{"compound": "tetragonal MnGeO₄", "space_group": "I4₁md, tetragonal", "method": "DFT-HSE06", "HSE06 mean altermagnetic band splitting [eV]": 0.047}
{"compound": "monoclinic CoFeVO₅", "space_group": "C2/c, monoclinic", "method": "DFT-HSE06", "HSE06 mean altermagnetic band splitting [eV]": 0.100}
{"compound": "monoclinic KTeCl₆", "space_group": "C2/c, monoclinic", "method": "a test of r2SCAN+rVV10's magnetic order (no splitting calculated)", "remark": "not an altermagnet", "HSE06 mean altermagnetic band splitting [eV]": 0.000}
{"compound": "monoclinic NiFeHTeO₆", "space_group": "P2₁, monoclinic", "method": "DFT-HSE06", "HSE06 mean altermagnetic band splitting [eV]": 0.071}